Calculated properties

Within r2SCAN, Hf0.5Zr0.5O2 (polar orthorhombic, No. 29) doped with Y and V on 9.38% and 9.38% of the cation sites respectively (zero external stress, one Hf13Zr13Y3V3O64 SQS supercell, one domain, index 1 for the long axis and 3 for the polar axis, pointing along P relative to fluorite) (remark: not checked against measurements; the polar phase is strongly distorted) is found to have a piezoelectric coefficient e31 of -2.71 C m⁻², a piezoelectric coefficient e32 of -2.21 C m⁻², a piezoelectric coefficient e15 of -0.71 C m⁻² and a piezoelectric coefficient e24 of 0.70 C m⁻².
Within PBEsol, polar o-HfO2 with 6.25% of the cations replaced by Ba and 3.12% of the O sites left vacant as compensation ((111) film, +2% biaxial strain, Hf30Ba2O62 SQS cell, single domain, axis 1 = long axis, axis 3 ∥ P (fluorite reference)) (remark: not checked against measurements; the polar phase is strongly distorted) is found to have a piezoelectric coefficient e31 of -2.06 C m⁻², a piezoelectric coefficient e32 of -2.78 C m⁻², a piezoelectric coefficient e15 of -0.33 C m⁻² and a piezoelectric coefficient e24 of 0.44 C m⁻².
Within r²SCAN+rVV10, wurtzite Zn0.67Mg0.33O doped with Sc (12.5% of cation sites), charge-compensated by cation vacancies (6.25% of cation sites) (unstressed single-domain crystal, disorder represented by a single Zn23Mg16Sc6O48 quasirandom cell) (remark: not checked against measurements) is found to have a piezoelectric coefficient e31 of -0.45 C m⁻², a piezoelectric coefficient e15 of -0.31 C m⁻² and an effective thin-film piezoelectric coefficient e31,f of -4.34 C m⁻².
Within LDA, Pca21-phase Hf0.5Zr0.5O2 doped with 6.25% Gd and 3.12% Ge (cation-site basis) and containing 1.56% compensating O vacancies (O-site basis) (zero external stress, one Zr15Hf14Gd2GeO63 SQS supercell, one domain, index 1 for the long axis and 3 for the polar axis, pointing along P relative to fluorite) (remark: not checked against measurements) is found to have a piezoelectric coefficient e31 of -0.91 C m⁻², a piezoelectric coefficient e32 of -1.23 C m⁻², a piezoelectric coefficient e15 of 0.02 C m⁻² and a piezoelectric coefficient e24 of 0.68 C m⁻².